## BaZrIrAl [F-43m]
rSCAN results
mean atomic volume: 20.9 Å3/atom

## AgMg<sub>2</sub>O<sub>6</sub>I [R3]
DFT-HSE06 results
threshold energy for strong absorption (10 per micrometer): 5.302 eV
optical reflectance for 589 nm light: 9.977 %
refractive index at 589 nm: 1.923
589 nm extinction coefficient: 0.000
refractive index at 193 nm: 2.071
193 nm extinction coefficient: 0.344

## AgNi<sub>4</sub>Ir [P3m1]
HISS results
mean atomic volume: 13.2 Å3/atom

## NiMo<sub>7</sub> [P2/m]
HSE12s results
density of electronic states g(E) within roughly 0.2 eV on either side of the Fermi level: 0.602 states/eV per atom